Computed values

| Formula | Symmetry | System | Functional | Remark | Result |
|---|---|---|---|---|---|
| NH2 on N/Ru(0001) at an N precoverage of 5.9 atoms/nm² | - | 1.02 nm² surface supercell | rev-vdW-DF2 | - | Bader charge on the adsorbate (net) -0.26 e; work-function difference between the surface with and without the adsorbate -0.48 eV; harmonic ν_max of the adsorbate 3422 cm-1 |
| clean (100)-oriented TiN surface | - | F atom (bonded to Ti of the surface) of reacted HF (split into F (on Ti) and H (on Ti)), coverage 0.86 × 10¹⁴ cm⁻² | RPBE ΔSCF on r2SCAN+rVV10 geometries | its lab check passed, but had no case like this; other products may be lower | BE(F 1s) relative to the Fermi edge with single-line experimental calibration 683.92 eV |
| non-crystalline In–Ga–Zn oxide with [In]:[Ga]:[Zn] = 2:1:1 | - | Zn atom (bonded to 4 O at 1.93 to 2.02 Å), quenched, defect-free, sample ID 5 | LAK on r2SCAN geometries | such values missed their lab check; a learned potential made the glass | ⁶⁷Zn quadrupole coupling C_Q (eQV_zz/h) -18.2 MHz |
| beta-Ga2O3 | C2/m | interstitial C, net spin 1 μB at charge +3 and 0 μB at charge +2, in a metastable form at charge +3 | r²SCAN | one charge is never the lowest (negative U) | offset ΔQ of the potential energy curve minima for charge states +3 and +2 5.84 amu^½ Å; peak atomic displacement for the +3/+2 charge-state pair 0.80 Å |
| bare Cu(100) | - | ordered monolayer of the carboxylic acid C3H6O2 (R-COOH → RCOO* + ½ H2, R = ethyl), 3.94 molecules per nm², 1 per cell | optB88-vdW on rev-vdW-DF2 geometries | this kind of calculation missed its lab check; such changes were mostly too negative; noisy by about 0.05 eV | ΔΦ -1.04 eV |
| clean monoclinic HfO2(-111) surface | - | C atom (bonded to 3 C and Ru; one of 2 alike) of intact adsorbed Ru(EtCp)2, coverage 0.76 × 10¹⁴ cm⁻² | r2SCAN ΔSCF on r2SCAN+rVV10 geometries | its lab check passed, but had no case like this | binding energy Eb of the carbon 1s level with respect to the vacuum level of the surface without adsorbates (calibrated to one measured line) 290.15 eV |
| splitting of a free WH2F2 molecule into neutral WH2F and F fragments | - | - | ωB97M-V//ωB97X-D3(BJ) | not checked against measurements; a ground state's spin is unsure | BDE(0 K) 5.83 eV |
| Si(100)-(2×1) with one NH2 and one H per dimer, all NH2 on the same side of the dimer row | - | reaction N-H* + HfCl4 → N-HfCl3* + HCl (first ligand exchange), surface cell area 1.18 nm² | rev-vdW-DF2//r2SCAN+rVV10 | r2SCAN+rVV10 missed its lab check on barriers; a higher saddle may lie on the way | activation energy with respect to the adsorbed reactant 0.96 eV; transition-state energy relative to the separated reactants -0.62 eV; reverse activation energy from an intermediate 0.46 eV; energetic span δE, max(Ej − Ei) with state j after state i, desorption included 2.06 eV |
| CH2CHCH2 adsorbed at the (011) face of IrSi with Si termination (axis convention b < a < c) | - | - | optB88-vdW//rev-vdW-DF2 | the same calculation in rev-vdW-DF2 missed its lab check | ΔE_form (ref. CH4(g) and H2(g)) 1.93 eV |
| surface reaction Al(CH3)2Cl_ads → Al(CH3)Cl_ads + CH3_ads over Co(0001) | - | - | rev-vdW-DF2 | this method missed its lab check; it probably has a faster way to split; only an estimate, as no saddle converged; a reactant or product has no intact minimum | transition-state energy relative to the gas-phase reactant -0.17 eV |
| ZnInGaO4 | R3m | vacancy on O's site, ordered model, (1 Zn + 3 In)-coordinated O site, neutral, averaged over directions | r2SCAN + T-matrix and Boltzmann transport | this method missed its lab check; the real, disordered material conducts heat much less well; a lower structure may have been missed; this charge state may not be the stable one | lattice contribution to the thermal conductivity at 300 K with 1 × 10¹⁷ defects per cm³ 24.7 W m-1 K-1; lattice thermal conductivity κL (300 K, 1e18 defects/cm³) 24.5 W m-1 K-1; phonon contribution to the thermal conductivity at 300 K with 1 × 10¹⁹ defects per cm³ 22.9 W m-1 K-1; phononic thermal conductivity at 300 K with 1 × 10²⁰ defects per cubic centimeter 17.3 W m-1 K-1; lattice thermal conductivity at 300 K for a defect concentration of 1 × 10²¹ cm⁻³ 9.22 W m-1 K-1 |
| BaTl2 | P63/mmc | r2SCAN-optimized geometry | PBEsol + Boltzmann transport with a constant mean free path | not checked against measurements | transverse orbital magnetoresistance ratio averaged over three axes for field times mean free path of 100 T nm 7.6 %; transverse orbital magnetoresistance ratio averaged over three axes for field times mean free path of 1000 T nm 180 %; orbital Δρ∥/ρ0 averaged over three axes at Bℓ = 100 T·nm 2.5 %; orbital Δρ∥/ρ0 averaged over three axes at Bℓ = 1000 T·nm 27 % |